Calculated properties

MgCdZn2TeSe3 in Pm was studied in DFT (PBEsol), where its energy of mixing from MgCdZn2Te4 and MgCdZn2Se4 in the R3m structure equals 34.23 meV/atom. Within hybrid DFT (HSE06), Mg2Cd2Zn4Te5Se3 in Pm is found to have an energy of mixing from MgCdZn2Te4 and MgCdZn2Se4 in the R3m structure of 11.72 meV/atom.